Calculated properties

Formula & Symmetry & Case & Functional & Remark & Result \\
\hline
Ge & No. 227 & [111] tensile test under a steady hydrostatic tensile preload of 2 GPa, otherwise free to deform, stress and strain zeroed after preloading & r2SCAN meta-GGA & on a k-mesh that may miss the band edges & computed bandgap under a tensile strain of 0% 0.00 eV; computed bandgap under a tensile strain of 1% 0.00 eV; computed bandgap under a tensile strain of 2.5% 0.00 eV; computed bandgap under a tensile strain of 5% 0.00 eV; computed bandgap under a tensile strain of 7.5% 0.00 eV; computed bandgap under a tensile strain of 10% 0.00 eV \\
Σ39 (111) twist grain boundary in diamond-cubic Si & - & - & HSE06 hybrid DFT & from thin grains and few k-points, so it can be tenths of an eV off & computed forbidden gap 1.37 eV; highest occupied level minus bulk valence band maximum -0.10 eV; E_LUL − E_CBM,bulk 0.14 eV \\